AlCr₄W (space group #216), Sb incorporated on the Cr sublattice (SbCr), 1 of 16 replaced; r²SCAN; unit-cell edge length a 6.797 angstrom; average distance from the dopant site to its 6 nearest neighbors 2.522 angstrom; change in cell volume per atom 3.476 %
Li₂NaSb (space group #225); HSE; unit-cell edge length a 6.792 angstrom; theoretical density 3.364 g/cm³; average distance from each atom to its closest neighbor 2.941 angstrom; closest atom–atom distance 2.941 angstrom
Ba₂Sr₇ (space group #164); r²SCAN; unit-cell edge length a 6.887 angstrom; unit cell dimension c 12.61 angstrom
C₂MoW (space group #44); r²SCAN; unit-cell edge length a 2.911 angstrom; unit-cell parameter b 11.31 angstrom; unit cell dimension c 5.043 angstrom
CoNi₃Pt (space group #107); GGA-PBEsol; unit-cell edge length a 2.577 angstrom; unit cell dimension c 17.30 angstrom; theoretical density 12.44 g/cm³; average distance from each atom to its closest neighbor 2.469 angstrom; closest atom–atom distance 2.433 angstrom
Cu2CdSiSe4 (space group Pmn21), C substituting for Se (site 2 of 3), 1 in 16; r²SCAN; unit-cell edge length a 7.795 angstrom; unit-cell parameter b 6.768 angstrom; unit cell dimension c 6.581 angstrom; average distance from the dopant site to its 4 nearest neighbors 1.959 angstrom; change in cell volume per atom -3.190 %
Hf₃N₇Nb₂Zr₂ (space group #160); GGA-PBEsol; unit-cell edge length a 3.169 angstrom; unit cell dimension c 54.35 angstrom
Ir₂PtRh₉ (space group #123); r²SCAN; unit-cell edge length a 3.815 angstrom; unit cell dimension c 11.47 angstrom
hexagonal MoSi₂, C incorporated on the Si sublattice (CSi), 1 of 18 replaced; r²SCAN; unit-cell edge length a 4.572 angstrom; unit cell dimension c 6.514 angstrom; average distance from the dopant site to its 10 nearest neighbors 2.568 angstrom; change in cell volume per atom -1.515 %
Ba₃O₉SrTa₂ (space group #164), Y incorporated on the Ta sublattice (YTa), 1 of 4 replaced; r²SCAN; unit-cell edge length a 6.005 angstrom; unit cell dimension c 7.745 angstrom; average distance from the dopant site to its 6 nearest neighbors 2.216 angstrom; change in cell volume per atom 3.799 %
Cr3Si-type Nb₃Si, Ru incorporated on the Nb sublattice (RuNb), 1 of 24 replaced; r²SCAN; unit-cell edge length a 5.080 angstrom; average distance from the dopant site to its 14 nearest neighbors 2.941 angstrom; change in cell volume per atom -1.049 %
AlGa₂Hf₃NiRh₂ (space group #8); r²SCAN; unit-cell edge length a 7.162 angstrom; unit-cell parameter b 12.50 angstrom; unit cell dimension c 3.249 angstrom
m-LaNbO₄, K incorporated on the La sublattice (KLa), 1 of 4 replaced; r²SCAN; unit-cell edge length a 7.332 angstrom; unit-cell parameter b 11.59 angstrom; unit cell dimension c 5.172 angstrom; average distance from the dopant site to its 8 nearest neighbors 2.692 angstrom; change in cell volume per atom 1.519 %
GeNiTi (space group #189); r²SCAN; unit-cell edge length a 6.206 angstrom; unit cell dimension c 3.696 angstrom
AsNb₃P₅Ta₃ (space group #8); r²SCAN; unit-cell edge length a 11.96 angstrom; unit-cell parameter b 3.351 angstrom; unit cell dimension c 10.05 angstrom
Al₄AsP₂Sb (space group #38), Se incorporated on the As sublattice (SeAs), 1 of 6 replaced; r²SCAN; unit-cell edge length a 4.026 angstrom; unit-cell parameter b 8.052 angstrom; unit cell dimension c 11.44 angstrom; average distance from the dopant site to its 4 nearest neighbors 2.574 angstrom; change in cell volume per atom 0.022 %
O₄SiZn₂-V, S incorporated on the O sublattice (SO) (site 1 of 4), 1 of 16 replaced; HSE; unit-cell edge length a 5.723 angstrom; unit-cell parameter b 11.82 angstrom; unit cell dimension c 8.634 angstrom; average distance from the dopant site to its 2 nearest neighbors 2.096 angstrom; change in cell volume per atom 5.014 %
CrCu₂GaO₄ (space group #12), Mg incorporated on the Cu sublattice (MgCu), 1 of 8 replaced; r²SCAN; unit-cell edge length a 5.125 angstrom; unit-cell parameter b 2.979 angstrom; unit cell dimension c 11.50 angstrom; average distance from the dopant site to its 2 nearest neighbors 1.925 angstrom; change in cell volume per atom 1.084 %
Cd3Hg2STe4 (space group P1), Al substituting for Cd (next to 4 Te), 1 in 9; r²SCAN; unit-cell edge length a 4.523 angstrom; unit-cell parameter b 6.416 angstrom; unit cell dimension c 12.07 angstrom; average distance from the dopant site to its 4 nearest neighbors 2.651 angstrom; change in cell volume per atom -0.039 %
RuTa₂ (space group #164), Ti incorporated on the Ta sublattice (TiTa) (next to 5 Ru and 3 Ta), 1 of 24 replaced; r²SCAN; unit-cell edge length a 4.521 angstrom; unit cell dimension c 5.511 angstrom; average distance from the dopant site to its 8 nearest neighbors 2.761 angstrom; change in cell volume per atom -0.297 %
Al₅PtTi (space group #123); r²SCAN; unit-cell edge length a 4.160 angstrom; unit cell dimension c 6.604 angstrom
Al₂As₄Ga₃P (space group #8), Si incorporated on the As sublattice (SiAs) (next to 1 Al and 3 Ga), 1 of 12 replaced; r²SCAN; unit-cell edge length a 6.878 angstrom; unit-cell parameter b 19.92 angstrom; unit cell dimension c 3.971 angstrom; average distance from the dopant site to its 4 nearest neighbors 2.396 angstrom; change in cell volume per atom -0.086 %
CuSn2 (space group Fm-3m), Pb substituting for Sn, 1 in 16; GGA-PBEsol; unit-cell edge length a 6.414 angstrom; average distance from the dopant site to its 4 nearest neighbors 2.841 angstrom; change in cell volume per atom 0.832 %
Ca3AlO (space group Pm-3m), Na substituting for Ca, 1 in 24; r²SCAN; unit-cell edge length a 4.821 angstrom; average distance from the dopant site to its 2 nearest neighbors 2.514 angstrom; change in cell volume per atom -0.207 %
HfPd₉Zn₂ (space group #123); r²SCAN; unit-cell edge length a 3.924 angstrom; unit cell dimension c 11.68 angstrom
CoPd (space group #156), Ir incorporated on the Co sublattice (IrCo) (site 3 of 3), 16.7% Ir-doped; r²SCAN; unit-cell edge length a 2.684 angstrom; unit cell dimension c 12.91 angstrom; average distance from the dopant site to its 12 nearest neighbors 2.682 angstrom; change in cell volume per atom 2.325 %
ZrIBr2 (space group Amm2), Te substituting for Br (site 1 of 3), 1 in 16; r²SCAN+D3(BJ); unit-cell edge length a 6.356 angstrom; unit-cell parameter b 12.39 angstrom; unit cell dimension c 7.007 angstrom; average distance from the dopant site to its 2 nearest neighbors 2.771 angstrom; change in cell volume per atom 0.182 %
HgSnSe (space group P3m1); HSE; unit-cell edge length a 4.257 angstrom; unit cell dimension c 5.714 angstrom; theoretical density 7.376 g/cm³; average distance from each atom to its closest neighbor 2.944 angstrom; closest atom–atom distance 2.812 angstrom
monoclinic Cu2SiS3 (space group Cc); GGA-PBEsol; unit-cell edge length a 6.268 angstrom; unit-cell parameter b 11.02 angstrom; unit cell dimension c 6.266 angstrom; theoretical density 4.072 g/cm³; average distance from each atom to its closest neighbor 2.173 angstrom; β (conventional cell) 108.6 °; vs measured: a = 5.29, c = 10.156 Å (low-temperature form, 298 K, on the paper's own axes), density 3.63 g/cm³ (low-temperature)
wurtzite MgTe (space group P63mc), Re substituting for Mg, 1 in 24; r²SCAN; unit-cell edge length a 4.572 angstrom; unit cell dimension c 7.460 angstrom; average distance from the dopant site to its 4 nearest neighbors 2.772 angstrom; change in cell volume per atom -0.128 %
Cd₃MgO₈Zn₄ (space group #6), N incorporated on the O sublattice (NO) (site 8 of 8), 1 of 16 replaced; HSE; unit-cell edge length a 5.915 angstrom; unit-cell parameter b 3.386 angstrom; unit cell dimension c 10.76 angstrom; average distance from the dopant site to its 4 nearest neighbors 2.075 angstrom; change in cell volume per atom 0.185 %
Cl₂LiRb (space group #63); HSE; unit-cell edge length a 4.148 angstrom; unit-cell parameter b 14.50 angstrom; unit cell dimension c 7.262 angstrom